Simulation summary

PBEsol ΔSCF on HSE06 geometries run on SiO₂ film on the Si(111) substrate, O atom (bonded to 2 Si at 1.60 Å with an angle of 134°; 3.0 Å from the defect's centre; 5.2 Å into the amorphous SiO2 from the other interface) at interstitial H (charge -1; 6.0 Å into the amorphous SiO2 from the interface) in a stack (remark: atoms' shifts narrowly missed their lab check; one small model of the interface) finished: ΔEB(O 1s) referenced to the average line position inside the a-SiO₂ layer without the defect = -0.79 eV, initial-state contribution to the O 1s core-level shift relative to the mean line position inside defect-free amorphous SiO₂ = -0.76 eV, final-state contribution to the O 1s core-level shift relative to the mean line inside defect-free amorphous SiO₂ = -0.03 eV
LAK ΔSCF on r²SCAN geometries run on amorphous indium gallium oxide with an atomic In:Ga ratio of 1:5, O atom (neighbours Ga at 1.92 Å (which has 5 O), Ga at 1.94 Å (5 O), In at 2.11 Å (5 O), Ga at 2.18 Å (5 O); 2.43 Å from the defect) at an O vacancy holding two H (charge 0; as two H on metals; the missing O was bonded to 1 In and 2 Ga; nearest metals Ga at 2.0 Å, In at 2.0 Å, Ga at 2.4 Å, Ga at 3.0 Å and Ga at 3.2 Å) (remark: not checked against measurements; a learned potential made the glass) finished: O 1s XPS binding energy shift vs. the mean over O atoms in the defect-free film = -0.42 eV
r²SCAN ΔSCF on HSE06 geometries run on Si(110)/SiO₂/HfO₂ stack, O atom (bonded to 1 H at 0.98 Å and 2 Si at 1.73 to 1.86 Å; bonded to the added H; 0.8 Å into the amorphous SiO2 from the Si/SiO2 interface at the channel's lower face) at interstitial H (charge +1; 1.5 Å into the amorphous SiO2 from the Si/SiO2 interface at the channel's lower face) in a stack (remark: atoms' shifts narrowly missed their lab check; one small model of the interface) finished: O 1s core-level shift relative to the mean binding energy inside the defect-free amorphous SiO₂ on the channel's upper face = 2.34 eV
LAK ΔSCF on r²SCAN geometries run on amorphous In-Zn oxide (In:Zn = 1:1), hydroxyl's O at interstitial H (charge +1) (remark: a learned potential made the glass; without the cell's charged background, about 0.2 eV higher per unit of positive charge; some sites aren't minima in HSE06; some sites include a lasting rearrangement of the glass) finished: O 1s BE shift vs. the defect-free film's O mean (average of 28 sites) = 1.65 eV, Eb(O 1s, lowest of 28 sites) − Eb(O 1s, defect-free film mean) = 0.75 eV, maximum ΔEB(O 1s) over 28 sites, referenced to the mean for O in the defect-free film = 2.34 eV, ΔBE(O 1s) vs. the defect-free film's O mean, avg. of the 9 sites bonded to 2 In + 1 Zn = 1.49 eV, ΔEB(O 1s) relative to the O average in the defect-free film (mean of the 8 sites coordinated to 3 In) = 1.71 eV, ΔBE(O 1s) vs. the defect-free film's O mean, avg. of the 6 sites bonded to 1 In + 2 Zn = 1.93 eV
r²SCAN ΔSCF run on baddeleyite-type HfO₂, Ti dopant on a Hf site next to a N dopant on an O site, charge +3, on the O site with 3 Hf at 2.04 to 2.14 Å, atom: O with 1 N at 1.46 Å, 1 Ti at 1.97 Å and 2 Hf at 2.40 to 2.75 Å, 1.5 Å from the defect (remark: such values missed their lab check) finished: O 1s core-level shift relative to the same site in the perfect crystal = 2.97 eV, O 1s BE shift referenced to the mean over O sites in the pristine host = 2.73 eV, initial-state O 1s binding-energy shift with respect to the corresponding site in the pristine crystal = 3.13 eV, ΔEB(O 1s) due to final-state effects (vs. the same site in the pristine host) = -0.16 eV
HSE06 ΔSCF on r²SCAN geometries run on amorphous InGaZnO₄ with a low mass density of 5.53 g cm⁻³, O atom (neighbours Zn at 1.94 Å (which has 4 O), Zn at 2.13 Å (4 O), In at 2.14 Å (6 O), In at 2.22 Å (3 O); 2.91 Å from the defect) at an O vacancy with one H 2.6 Å away (charge -1; as H on metal; the missing O was bonded to 2 In and 1 Zn; the metals nearest to the vacant site are In at 1.5 Å, In at 1.9 Å, Zn at 3.3 Å, Zn at 3.4 Å and Zn at 3.5 Å) (remark: not checked against measurements; a learned potential made the glass; the structure isn't a minimum in HSE06; metals trap two of the electrons, and in HSE06 such forms are almost never as stable as charge +1; without the cell's charged background, about 0.2 eV higher per unit of positive charge) finished: O 1s XPS binding energy shift vs. the mean over O atoms in the defect-free film = -0.08 eV
PBEsol ΔSCF on r²SCAN geometries run on hexagonal La₂O₃, Al dopant on a La site next to an Al dopant on a La site, charge 0, atom: O with 2 Al at 1.81 to 1.86 Å and 2 La at 2.56 to 2.57 Å, 1.8 Å from the defect (remark: such values missed their lab check) finished: O 1s core-level shift relative to the same site in the perfect crystal = 1.17 eV, O 1s BE shift referenced to the mean over O sites in the pristine host = 1.29 eV
r²SCAN ΔSCF on HSE06 geometries run on amorphous HfO2 on amorphous In3GaZn2O8, O atom (bonded to 1 H at 0.97 Å and 2 Hf at 2.18 to 2.25 Å; bonded to the added H; 1.2 Å into the amorphous HfO2 from the interface) at an O vacancy with added H (charge +3; 0.3 Å into the amorphous HfO2 from the interface) in a stack (remark: atoms' shifts narrowly missed their lab check; one small model of the interface; includes a wider rearrangement of the stack; atoms move off their sites; the passivant doesn't stay bonded at the defect) finished: ΔEB(O 1s) referenced to the average line position inside the a-HfO₂ layer without the defect = 1.82 eV
LAK ΔSCF on r²SCAN geometries run on amorphous In-Ga-Zn oxide (In:Ga:Zn = 4:1:1), O atom (of a hydroxyl; neighbours In at 2.09 Å (which has 6 O), In at 2.19 Å (5 O); H at 0.976 Å; 0.98 Å from the defect) at interstitial H (charge +1; as a hydroxyl; nearest metals Zn at 2.5 Å, In at 2.6 Å, In at 2.6 Å, In at 3.3 Å and Zn at 3.4 Å) (remark: a learned potential made the glass; without the cell's charged background, about 0.2 eV higher per unit of positive charge) finished: O 1s XPS binding energy shift vs. the mean over O atoms in the defect-free film = 0.95 eV
r²SCAN ΔSCF on r²SCAN+rVV10 geometries run on clean Pd(111) surface, O atom (bonded to C, and to Pd of the surface) of intact adsorbed acetic acid, θ = 0.95 nm⁻² (remark: not checked against measurements) finished: ΔBE(O 1s) vs. O bonded to C in AcOH(g) (adsorbate-free surface work function Φ added) = -1.08 eV, O 1s BE shift, initial-state part (adsorbate-free surface WF added, reference: O bonded to C in gas-phase AcOH) = 1.92 eV, O 1s BE shift due to final-state effects, referenced to O bound to C in AcOH vapor (WF of the adsorbate-free surface added to the BE) = -3.00 eV
PBEsol ΔSCF on r²SCAN geometries run on amorphous Al2O3 between W(110) electrodes with 6.2 more O per nm², O atom (bonded to 1 Al at 1.84 Å and 3 W at 2.10 to 2.21 Å; 3.3 Å from the defect's centre; 1.3 Å outside the electrode's outer plane) at an O vacancy (1.4 Å outside the electrode's outer plane) in a stack (remark: atoms' shifts narrowly missed their lab check; one small model of the interface; the stack has a lower, rebuilt form; the shift's zero is unsure by a few tenths of an eV) finished: O 1s BE shift (reference: mean peak position in defect-free amorphous Al₂O₃, 3–5.5 Å from the metal) = -0.45 eV, O 1s ΔBE, initial-state part (ref. mean line 3–5.5 Å from the metal in defect-free a-Al₂O₃) = 1.07 eV, O 1s core-level shift due to final-state effects, taking as reference the mean line 3 to 5.5 Å from the metal in the defect-free amorphous Al₂O₃ layer = -1.52 eV
r²SCAN ΔSCF run on amorphous In-Ga-Zn oxide (In:Ga:Zn = 1:3:6), O atom (neighbours Zn at 1.92 Å (which has 3 O), Zn at 1.99 Å (3 O), Zn at 2.01 Å (4 O), Zn at 2.09 Å (4 O); 2.86 Å from the defect) at an O vacancy holding one H (charge -1; as H on metal; the missing O was bonded to 1 Ga and 2 Zn; nearest metals Ga at 1.8 Å, Zn at 1.9 Å, Zn at 2.5 Å, Ga at 2.9 Å and Zn at 3.4 Å) (remark: not checked against measurements; a learned potential made the glass; it may ionize in a larger cell; metals trap two of the electrons, and in HSE06 such forms are almost never as stable as charge +1; without the cell's charged background, about 0.2 eV higher per unit of positive charge) finished: O 1s XPS binding energy shift vs. the mean over O atoms in the defect-free film = 0.01 eV
HSE06 ΔSCF on r²SCAN geometries run on amorphous InGaZnO_x (In/Ga/Zn molar ratio 1/1/2), O atom (of those within 4 Å) whose 1s level changes most at interstitial H (charge -1) (remark: not checked against measurements; a learned potential made the glass; without the cell's charged background, about 0.2 eV higher per unit of positive charge; some sites include a lasting rearrangement of the glass; most sites probably have a lower form) finished: ΔBE(O 1s) vs. the defect-free film's O mean, avg. of the 3 sites bonded to 1 In + 2 Ga = 0.01 eV, average O 1s chemical shift for oxygen bonded to 1 In, 1 Ga and 1 Zn (5 sites, relative to the mean oxygen binding energy in the defect-free film) = -0.64 eV
r²SCAN ΔSCF run on amorphous In-Ga oxide (In:Ga = 1:2), O atom (of a hydroxyl; neighbours In at 2.17 Å (which has 5 O), In at 2.19 Å (6 O); H at 0.979 Å; 0.98 Å from the defect) at an O vacancy holding two H (charge +2; as one H on metal and a hydroxyl; the missing O was bonded to 2 Ga; nearest metals Ga at 1.8 Å, Ga at 2.0 Å, Ga at 2.7 Å, In at 3.3 Å and In at 3.5 Å) (remark: a learned potential made the glass; without the cell's charged background, about 0.2 eV higher per unit of positive charge) finished: O 1s XPS binding energy shift vs. the mean over O atoms in the defect-free film = 0.97 eV
r²SCAN ΔSCF run on orthorhombic Hf0.5Zr0.5O2 between W(001) electrodes with 6.0 more O per nm², O atom (bonded to 1 W at 2.03 Å and 2 Zr at 2.12 to 2.15 Å; 3.1 Å from the defect's centre; 2.2 Å into the orthorhombic Hf0.5Zr0.5O2 from the electrode's outer plane that the polarization points towards) at N on O's site (in the electrode's outer plane that the polarization points towards) in a stack (remark: atoms' shifts narrowly missed their lab check; one small model of the interface; the stack has a lower, rebuilt form; includes a wider rearrangement of the stack; atoms move off their sites; the shift's zero is unsure by a few tenths of an eV) finished: ΔBE O 1s vs. the mean reference line at 3 to 5.5 Å from the metal in pristine o-Hf₀.₅Zr₀.₅O₂ = -0.04 eV
LAK ΔSCF on r²SCAN geometries run on amorphous gallium zinc oxide with an atomic Ga:Zn ratio of 1:5, O atom (neighbours Ga at 1.80 Å (which has 4 O), Zn at 1.89 Å (4 O), Zn at 1.90 Å (4 O)), quenched sample no. 3, free of defects (remark: not checked against measurements; a learned potential made the glass) finished: O 1s XPS binding energy shift vs. the mean over O atoms in the defect-free film = -0.14 eV
HSE06 ΔSCF on r²SCAN+rVV10 geometries run on adsorbate-free Si(111) (2×2) surface with adatoms and rest atoms, O atom (bonded to C, and to Si of the surface; accepting an H bond from O) of intact adsorbed acetylacetone (enol), θ = 0.65 nm⁻² (remark: not checked against measurements; the real surface's full reconstruction is left out; at best metastable, as a reacted form is lower) finished: shift in oxygen 1s binding energy from that of oxygen bonded to carbon in acetylacetone vapor = -0.53 eV
r²SCAN ΔSCF on r²SCAN+rVV10 geometries run on bare Ir(111), O atom (bonded to C and Ir, and to Ir of the surface; one of 3 alike) of intact adsorbed Ir(acac)3, coverage 0.63 per nm² (remark: not checked against measurements) finished: core-level O 1s binding-energy shift (relative to O bonded to C and Ir in gaseous Ir(acac)3, after adding the adsorbate-free surface's work function) = -0.16 eV, initial-state part of the O 1s shift (relative to O bonded to C and Ir in gaseous Ir(acac)3, after adding the adsorbate-free surface's work function) = 2.23 eV, final-state (screening) part of the O 1s shift (relative to O bonded to C and Ir in gaseous Ir(acac)3, after adding the adsorbate-free surface's work function) = -2.39 eV
HSE06 ΔSCF run on a-HfO₂ on a-In₂O₃, O atom (bonded to 1 H at 0.97 Å and 2 In at 2.11 to 2.20 Å; bonded to the added H; 3.0 Å into the amorphous In2O3 from the interface) at an In vacancy with added 3 H (charge 0; 3.4 Å into the amorphous In2O3 from the interface) in a stack (remark: atoms' shifts narrowly missed their lab check; one small model of the interface; includes a wider rearrangement of the stack) finished: ΔEB(O 1s) referenced to the average line position inside the a-In₂O₃ layer without the defect = 1.23 eV
r²SCAN ΔSCF on r²SCAN+rVV10 geometries run on 4H-SiC slab with a bare (11-20) face, O atom (bonded to C, and to Si of the surface) of intact adsorbed acetylacetone (enol), θ = 0.93 nm⁻² (remark: not checked against measurements; at best metastable, as a reacted form is lower) finished: shift in oxygen 1s binding energy from that of oxygen bonded to carbon in acetylacetone vapor = -0.71 eV, initial-state part of the O 1s shift (relative to O bonded to C in gaseous Hacac) = 0.85 eV, final-state effect on the O 1s binding-energy shift with respect to O bonded to C in gaseous acetylacetone = -1.56 eV
HSE06 ΔSCF on r²SCAN geometries run on a-In₂O₃, O atom (neighbours In at 2.13 Å (which has 5 O), In at 2.15 Å (6 O), In at 2.25 Å (5 O), In at 2.35 Å (6 O); 2.44 Å from the defect) at an O vacancy holding one H (charge +1; as H on metal; the missing O was bonded to 4 In; nearest metals In at 2.3 Å, In at 2.4 Å, In at 2.5 Å, In at 2.6 Å and In at 3.5 Å) (remark: not checked against measurements; a learned potential made the glass; without the cell's charged background, about 0.2 eV higher per unit of positive charge) finished: O 1s XPS binding energy shift vs. the mean over O atoms in the defect-free film = -0.17 eV
RPBE ΔSCF on r²SCAN+rVV10 geometries run on clean Ta(110) surface, O atom (bonded to H and C, and to 2 Ta of the surface) of intact adsorbed HCOOH, θ = 0.81 nm⁻² (remark: not checked against measurements) finished: O 1s BE shift (adsorbate-free surface WF added, ref. O bound to H and C in HCOOH gas) = -1.87 eV
PBEsol ΔSCF on HSE06 geometries run on a-HfO₂ on a-InGaZn₄O₇, O atom (bonded to 1 H at 0.97 Å and 2 Hf at 2.13 to 2.18 Å; bonded to the added H; 4.4 Å into the amorphous HfO2 from the interface) at an O vacancy with added H (charge +3; 5.1 Å into the amorphous HfO2 from the interface) in a stack (remark: atoms' shifts narrowly missed their lab check; one small model of the interface; includes a wider rearrangement of the stack; atoms move off their sites; the passivant doesn't stay bonded at the defect; the defect has rebonded away from its first site) finished: ΔEB(O 1s) referenced to the average line position inside the a-HfO₂ layer without the defect = 1.97 eV, initial-state contribution to the O 1s core-level shift relative to the mean line position inside defect-free amorphous HfO₂ = 1.24 eV, final-state contribution to the O 1s core-level shift relative to the mean line inside defect-free amorphous HfO₂ = 0.73 eV
PBEsol ΔSCF on r²SCAN geometries run on monoclinic ZrO₂ (P2₁/c), Sc dopant on a Zr site next to a Sc dopant on a Zr site, charge 0, atom: O with 1 O at 1.48 Å and 2 Sc at 2.10 to 2.26 Å, 2.1 Å from the defect (remark: such values missed their lab check) finished: O 1s core-level shift relative to the same site in the perfect crystal = 2.13 eV, O 1s BE shift referenced to the mean over O sites in the pristine host = 1.90 eV
LAK ΔSCF on r²SCAN geometries run on amorphous indium zinc oxide with an atomic In:Zn ratio of 1:5, O atom (neighbours Zn at 1.84 Å (which has 4 O), Zn at 1.98 Å (4 O), Zn at 2.05 Å (5 O), In at 2.16 Å (6 O)), quenched sample no. 3, free of defects (remark: not checked against measurements; a learned potential made the glass) finished: O 1s XPS binding energy shift vs. the mean over O atoms in the defect-free film = -0.61 eV
r²SCAN ΔSCF run on amorphous Ga-Zn oxide (Ga:Zn = 2:1), O atom (neighbours Ga at 1.84 Å (which has 4 O), Ga at 1.88 Å (4 O), Ga at 1.92 Å (5 O); 1.85 Å from the defect) at an O vacancy (charge +2; the missing O was bonded to 2 Ga and 1 Zn; nearest metals Ga at 1.9 Å, Ga at 2.2 Å, Zn at 2.5 Å, Ga at 3.4 Å and Ga at 3.5 Å) (remark: not checked against measurements; a learned potential made the glass; without the cell's charged background, about 0.2 eV higher per unit of positive charge) finished: O 1s XPS binding energy shift vs. the mean over O atoms in the defect-free film = 1.24 eV
PBEsol ΔSCF on HSE06 geometries run on 4H-SiC substrate with its polar faces covered by nitrided SiO₂, O atom (bonded to 2 Si at 1.59 to 1.60 Å with an angle of 139°; 4.8 Å from the defect's centre; 3.5 Å into the amorphous SiO2 from the interface at the C face (000-1) of 4H-SiC) at an O vacancy (charge 0; 4.3 Å into the amorphous SiO2 from the interface at the C face (000-1) of 4H-SiC) in a stack (remark: atoms' shifts narrowly missed their lab check; one small model of the interface) finished: ΔEB(O 1s) referenced to the average line position inside the a-SiO₂ layer without the defect = -0.12 eV, initial-state contribution to the O 1s core-level shift relative to the mean line position inside defect-free amorphous SiO₂ = -0.22 eV, final-state contribution to the O 1s core-level shift relative to the mean line inside defect-free amorphous SiO₂ = 0.10 eV
LAK ΔSCF on r²SCAN geometries run on amorphous InGaZnO_x (In/Ga/Zn molar ratio 1/4/1), O atom (neighbours Ga at 1.91 Å (which has 4 O), Zn at 2.06 Å (3 O), Ga at 2.08 Å (5 O), In at 2.16 Å (5 O); 2.48 Å from the defect) at interstitial H (charge -1; as H on metal; nearest metals Zn at 1.6 Å, Ga at 1.8 Å, Ga at 2.4 Å, Ga at 2.8 Å and Ga at 2.9 Å) (remark: not checked against measurements; a learned potential made the glass; usually not the lowest form at this charge; includes a lasting rearrangement of the glass; without the cell's charged background, about 0.2 eV higher per unit of positive charge) finished: O 1s XPS binding energy shift vs. the mean over O atoms in the defect-free film = -0.03 eV
PBEsol ΔSCF on HSE06+D3(BJ) geometries run on single-layer MoS₂ with an amorphous HfO₂ overlayer, O atom (bonded to 4 Hf at 2.02 to 2.70 Å; 2.3 Å from the defect's centre; 4.7 Å into the amorphous HfO2 from the interface) at an O vacancy (charge 0; 5.1 Å into the amorphous HfO2 from the interface) in a stack (remark: atoms' shifts narrowly missed their lab check; one small model of the interface) finished: O 1s chemical shift relative to the same atom in the absence of the defect = 0.06 eV, initial-state term of ΔEB(O 1s) relative to the same atom in the defect-free model = 0.19 eV, contribution of final-state screening to the oxygen 1s XPS shift compared with the same atom without the defect = -0.13 eV
HSE06 ΔSCF on r²SCAN geometries run on amorphous InGaZnO_x (In/Ga/Zn molar ratio 2/1/1), O atom (neighbours In at 2.07 Å (which has 7 O), In at 2.11 Å (5 O), In at 2.11 Å (5 O); 2.39 Å from the defect) at an O vacancy holding one H (charge -1; as H on metal; the missing O was bonded to 1 In, 2 Ga and 1 Zn; nearest metals Ga at 1.6 Å, Ga at 1.6 Å, Zn at 2.1 Å, In at 2.1 Å and In at 3.7 Å) (remark: not checked against measurements; a learned potential made the glass; it may ionize in a larger cell; metals trap two of the electrons, and in HSE06 such forms are almost never as stable as charge +1; without the cell's charged background, about 0.2 eV higher per unit of positive charge) finished: O 1s XPS binding energy shift vs. the mean over O atoms in the defect-free film = -0.36 eV
r²SCAN ΔSCF run on amorphous indium zinc oxide with an atomic In:Zn ratio of 1:3, O atom (of a hydroxyl; neighbours Zn at 2.06 Å (which has 4 O), In at 2.16 Å (5 O), In at 2.30 Å (6 O); H at 1.019 Å; 1.02 Å from the defect) at interstitial H (charge +1; as a hydroxyl; nearest metals Zn at 2.3 Å, Zn at 2.4 Å, In at 2.6 Å, In at 2.8 Å and In at 2.9 Å) (remark: a learned potential made the glass; without the cell's charged background, about 0.2 eV higher per unit of positive charge) finished: O 1s XPS binding energy shift vs. the mean over O atoms in the defect-free film = 1.53 eV
r²SCAN ΔSCF on HSE06 geometries run on a-Al₂O₃ on a-InGa₃Zn₂O₈, O atom (bonded to 3 Al at 1.77 to 1.86 Å; 3.3 Å from the defect's centre; 2.4 Å into the amorphous Al2O3 from the interface) at an O vacancy with added 2 H (charge +2; 0.9 Å into the amorphous InGa3Zn2O8 from the interface) in a stack (remark: atoms' shifts narrowly missed their lab check; one small model of the interface; includes a wider rearrangement of the stack) finished: ΔEB(O 1s) referenced to the average line position inside the a-Al₂O₃ layer without the defect = 1.33 eV